Compound  Space group  Functional  Average volume per atom [A^3/atom]
rhombohedral Sn3Bi2Te2S4  R-3m  r2SCAN+rVV10  27.6